DFT results

MgCu₂O₄ (space group Fd3̄m, cubic) | DFT (r2SCAN) (remark: doubtful: it includes the strain energy of another functional's geometry) | total energy with respect to the I41/a structure: 2.67 meV atom⁻¹
Zn₂SnSiO₆ (space group R3, rhombohedral), ε_biax = -1.2% in the (0001) plane | HSE06@PBE | computed lowest direct bandgap: 4.502 eV
TaNbW₂Mo₂ (space group Amm2, orthorhombic) | DFT-PBEsol | average DOS within approximately ±0.2 eV of the Fermi level: 0.480 states/eV per atom
half-Heusler HfNiSi, +0.75% uniaxial strain parallel to [001] | DFT-PBEsol (remark: without LO-TO splitting) | highest-frequency Γ mode without LO–TO splitting: 311 cm-1
Zn₂SnSe₂Te (space group I4/mmm, tetragonal) | DFT (LDA) | average DOS within approximately ±0.2 eV of the Fermi level: 0.264 states/eV per atom
EuZnSiSe₄ (space group Ama2, orthorhombic) | PET-OMat-S (machine-learned potential) (remark: without LO-TO splitting) | highest-frequency Γ mode without LO–TO splitting: 407 cm-1
ordered Cd₀.₅Zn₀.₅Te (space group P4̄m2, tetragonal), -0.8% uniaxial strain parallel to [001] | DFT-PBE | mh* (harmonic average over directions): 0.155 m₀ | elastic strain energy: 0.252 meV atom⁻¹ | applied uniaxial stress (σ > 0 for tension): -0.239 GPa
chalcopyrite ZnSiAs₂ | HSE06@PBE | computed lowest direct bandgap: 1.635 eV; vs observed: smallest direct gap 2.13 eV (chalcopyrite, 298 K)
Ca2BeF6 (space group Immm) | DFT-PBEsol | mh* (harmonic average over directions): 4.361 m₀
ScY₂AlN₄ (space group P4mm, tetragonal) | DFT-PBE | calculated density: 4.974 g/cm³ | average nearest-neighbor distance: 2.132 Å | unit cell dimension a: 3.342 Å | c: 9.136 Å | mean distance d_avg of the 6 nearest atoms from the Y site: 2.394 Å
LuAlO₃ (space group R32, rhombohedral) | MACE-MPA-0 (machine-learned potential) | average volume per atom: 11.1 Å³ per atom
TiVSi₂ (space group R3̄m, rhombohedral) | DFT (r2SCAN) | calculated density: 4.177 g/cm³ | average nearest-neighbor distance: 2.467 Å | unit cell dimension a: 3.493 Å | c: 17.49 Å | mean distance d_avg of the 6 nearest atoms from the Si site: 2.489 Å